Compound	Space group	System	Theory	Remark	Result	experiment
Mg5Si2O8F2	P21/c	-	r2SCAN meta-GGA	-	ρ 3.21 g/cm³; formation energy ΔE_cp relative to the most competing phases -3 meV/atom; cohesive energy (E_coh) 5.72 eV per atom	density 3.136 g/cm³ (chondrodite, 298 K, X-ray diffraction)
triclinic BaSi7P10	P1, no. 1	-	r2SCAN meta-GGA	-	bulk modulus 59 GPa	-
monoclinic Ag4TeSe2	C2/m, no. 12	-	r2SCAN meta-GGA	-	bulk modulus 38 GPa	-
tetragonal barium sulfate	I41/amd, no. 141	(116) facet	r2SCAN meta-GGA	perhaps lowered by a distortion	specific surface energy 0.49 J m-2	-
monoclinic lanthanum niobate	-	-	r2SCAN meta-GGA	-	shear modulus G 39 GPa; tensile modulus 104 GPa	-
rhombohedral RbSrCl3	R-3, no. 148	(10-14) facet	r²SCAN+rVV10	-	specific surface energy 0.25 J m-2	-
Fe13Ge2	P-1	-	r2SCAN meta-GGA	-	largest site-resolved magnetic moment 2.81 μ_B; magnetization 2.17 T; unsigned degree of spin polarisation at E_F 32 %; magnetic energy difference ΔE = E_other − E_FM (lowest-energy other order) 77 meV per magnetic atom	-
monoclinic YZr4N4	C2/m, no. 12	-	r2SCAN meta-GGA	-	ρ 6.72 g/cm³; formation energy ΔE_cp relative to the most competing phases 38 meV/atom; cohesive energy (E_coh) 6.85 eV per atom; density of states at the Fermi energy 0.44 per eV per atom	-
rhombohedral cadmium cyanamide	R-3m, no. 166	(11-20) facet	r2SCAN meta-GGA	-	specific surface energy 0.57 J m-2	-
orthorhombic silicon nitride imide	Cmc21, no. 36	-	r²SCAN+rVV10	-	ρ 2.77 g/cm³; formation energy ΔE_cp relative to the most competing phases -15 meV/atom; cohesive energy (E_coh) 5.53 eV per atom	-
monoclinic MgInF5	C2/c, no. 15	-	HSE06 hybrid DFT	-	calculated minimum direct band gap 6.96 eV; calculated SOC-corrected band gap 6.96 eV	-
orthorhombic Hf3TiN2	Amm2, no. 38	-	r2SCAN meta-GGA	-	ρ 11.59 g/cm³; formation energy ΔE_cp relative to the most competing phases 35 meV/atom; cohesive energy (E_coh) 6.91 eV per atom; density of states at the Fermi energy 0.42 per eV per atom	-